Simulation summary

Compound & Symmetry & System & Functional & Remark & Result \\
\hline
Hf & P6$_{3}$/mmc, No. 194 & Ru$_{\mathrm{i}}$ diffusion & DFT (r2SCAN) & not checked against measurements; a lower path may be missing & solution energy at the highest saddle (against bulk Ru) 1.74 eV \\
Ta & P4$_{2}$/mnm, No. 136 & Ru$_{\mathrm{i}}$ diffusion & RPBE on r²SCAN geometries & not checked against measurements & solution energy at the highest saddle (against bulk Ru) 3.20 eV \\
TiB$_{2}$ & P6/mmm, No. 191 & Co$_{\mathrm{i}}$ diffusion & RPBE on r²SCAN geometries & not checked against measurements; may not be converged with the cell's size & solution energy at the highest saddle (against bulk Co) 7.12 eV \\
MoSi$_{2}$ & I4/mmm, No. 139 & Al$_{\mathrm{i}}$ diffusion & PBEsol on r²SCAN geometries & not checked against measurements; may not be converged with the cell's size & solution energy at the highest saddle (against bulk Al) 6.04 eV \\